First-principles data

Formula  Case  Method  Remark  Initial-state O 1s core-level binding energy shift relative to the O average in the defect-free film [eV]  Initial-state O 1s core-level binding energy shift relative to the same atom in the defect-free structure [eV]
amorphous InGaZnO4  O atom (bonded to 2 In and 2 Zn; 3.69 Å from the defect) at an O vacancy (charge 0; the missing O was bonded to 3 In and 1 Zn; nearest metals Zn at 1.6 Å, In at 2.0 Å, In at 2.3 Å, In at 2.5 Å and Zn at 3.0 Å)  r2SCAN  not checked against measurements; a learned potential made the glass; with the core hole its sign may differ  0.04  0.11